DFT results

PBEsol gives Fe segregant at the Ti-terminated Cu(111)/TiN(111) coincidence interface (area per solute 0.66 nm², supercell with 4:3 surface cells, rotation angle 30°, in-plane strains in TiN of -2.4% and -2.4%) (remark: the same calculation in r2SCAN missed its lab check; an idealized interface, with no sites tried inside the TiN; the conductor would break within itself first) an effect of solute on work of separation, per solute atom, Rice-Wang (positive = cohesion-enhancing, negative = embrittling), TiN-side fracture surface carrying the solute of 0.69 eV.

RPBE predicts that molybdenum substituting for copper at the Σ5 (310)[001] symmetric tilt grain boundary in θ-CuAl<sub>2</sub> (solute coverage of one atom per 0.91 nm²) (remark: not checked against measurements; a lower, rearranged form isn't counted; may depend strongly on the coverage) has a solute-induced change in the work of separation per solute atom in the Rice-Wang model, lowest-energy site on either fracture surface (negative = embrittling) of -0.06 eV.

RPBE predicts that interfacial Ag at coincident Ru(0001)/TaN(0001) (WC type, Ta-terminated) (area per solute 1.01 nm², supercell with 16:13 surface cells, rotation angle 13.9°, in-plane strains in TaN of 2.2% and 2.2%) (remark: the same calculation in r2SCAN missed its lab check; an idealized interface, with no sites tried inside the TaN; the conductor would break within itself first) has a ΔW<sub>sep</sub> per solute atom (Rice-Wang), solute on the Ru fracture surface, negative for embrittlement of -1.10 eV.

RPBE gives P_Sc at the Al<sub>3</sub>Sc(111)//Ti(0001) CSL interface (solute coverage 1 atom per 0.87 nm², 1:4 coincidence cell, 0° rotation, Ti strained -1.6% and -1.6%) (remark: the same calculation in r2SCAN missed its lab check; an idealized interface, with no sites tried inside the Ti; the conductor would break within itself first) a ΔW<sub>sep</sub> per solute atom (Rice-Wang), solute on the Ti fracture surface, negative for embrittlement of -0.23 eV.

r2SCAN gives Mg at the symmetric [1-210] tilt grain boundary with (20-21) boundary plane in hcp Ru (solute coverage of one atom per 0.72 nm²) (remark: only its sign was checked against measurements; the host has moments that may be an artifact) a solute-induced change in the work of separation per solute atom in the Rice-Wang model, lowest-energy site on either fracture surface (negative = embrittling) of -1.02 eV and a change in work of separation per unit area (solute at its most stable site on either fracture surface) of -0.23 J/m².

RPBE gives bcc Mo Σ5 (310)[001] symmetrical tilt grain boundary with Be impurity (solute coverage of one atom per 0.78 nm²) (remark: only its sign in r2SCAN was checked against measurements) a Rice-Wang strengthening energy per solute atom (positive = strengthening, negative = embrittling), solute left at its as-cleaved site of 0.10 eV.

r2SCAN gives WSi<sub>2</sub> (C11b), (112)[1-10] symmetric tilt GB, Mo on Si site (solute coverage of one atom per 0.82 nm²) (remark: not checked against measurements) a solute-induced change in the work of separation per solute atom in the Rice-Wang model, lowest-energy site on either fracture surface (negative = embrittling) of 0.12 eV, a change in work of separation per unit area (solute at its most stable site on either fracture surface) of 0.02 J/m² and an E<sub>seg</sub>^FS (substitutional in bulk WSi<sub>2</sub> → lowest-energy site on either fracture surface, negative = bound) of -2.70 eV.

r2SCAN predicts that Si dopant at the fcc-Cu Σ19[1-10](331) STGB (solute coverage of one atom per 1.11 nm²) (remark: only its sign was checked against measurements) has a solute-induced change in the work of separation per solute atom in the Rice-Wang model, lowest-energy site on either fracture surface (negative = embrittling) of -0.24 eV and a change in work of separation per unit area (solute at its most stable site on either fracture surface) of -0.03 J/m².

RPBE gives Ge located at the Σ5 (001) twist grain boundary of fcc Rh (solute coverage of one atom per 0.72 nm²) (remark: only its sign in r2SCAN was checked against measurements) a solute-induced change in the work of separation per solute atom in the Rice-Wang model, lowest-energy site on either fracture surface (negative = embrittling) of -0.56 eV.

PBEsol gives Sn segregant at the coincidence interface between Rh(111) and β-Si<sub>3</sub>N<sub>4</sub>(0001) (area per solute 1.56 nm², supercell with 25:3 surface cells, rotation angle 30°, in-plane strains in Si<sub>3</sub>N<sub>4</sub> of 2% and 2%) (remark: the same calculation in r2SCAN missed its lab check; an idealized interface, with no sites tried inside the Si3N4; the fracture surfaces are metastable) a ΔW<sub>sep</sub> per solute atom (Rice-Wang), solute on the Rh fracture surface, negative for embrittlement of -0.88 eV.

PBEsol gives Mo substituting for Rh at the Σ3 (111)[1-10] symmetric tilt grain boundary in CsCl-type RhAl (one solute atom per 0.61 nm²) (remark: not checked against measurements; the fracture surfaces are metastable) a solute-induced change in the work of separation per solute atom in the Rice-Wang model, lowest-energy site on either fracture surface (negative = embrittling) of 1.20 eV.

RPBE predicts that platinum at the coincidence interface of copper (111) with silicon-terminated 3C-SiC(111) (area per solute 0.72 nm², supercell with 13:9 surface cells, rotation angle 13.9°, in-plane strains in SiC of -1.4% and -1.4%) (remark: the same calculation in r2SCAN missed its lab check; an idealized interface, with no sites tried inside the SiC; the conductor would break within itself first; includes a transfer of charge that parted faces wouldn't have) has an effect of solute on work of separation, per solute atom, Rice-Wang (positive = cohesion-enhancing, negative = embrittling), SiC-side fracture surface carrying the solute of -0.37 eV.